{"compound": "w-aluminum nitride", "system": "(Zn_Al + S_N) complex, spin-1/2 center with charge +1, near-Cs symmetry", "method": "r²SCAN on HSE06 geometries", "total aluminum spin population [electrons]": 0.00, "total nitrogen spin population [electrons]": 0.91, "total sulfur spin population [electrons]": 0.04, "total zinc spin population [electrons]": 0.05}
{"compound": "corundum (aluminum oxide)", "system": "(Zr_Al + Zr_Al) complex, charge +1, spin 1/2, about D3 symmetry", "method": "PBEsol on HSE06 geometries", "total aluminum spin population [electrons]": 0.02, "total oxygen spin population [electrons]": 0.30, "total zirconium spin population [electrons]": 0.67}
{"compound": "wurtzite gallium nitride", "space_group": "P63mc", "system": "(Mn_Ga + Al_Ga) complex, q = 0, S = 2, approx. Cs point group", "method": "r²SCAN on HSE06 geometries", "total aluminum spin population [electrons]": 0.01, "total gallium spin population [electrons]": 0.11, "total manganese spin population [electrons]": 3.72, "total nitrogen spin population [electrons]": 0.15}